Calculations on AgCl₇CsRb [I4̄m2, tetragonal] with PET-MAD-S 1.6+D3(BJ) (machine-learned potential) yield an atomic volume of 30 Å³/atom.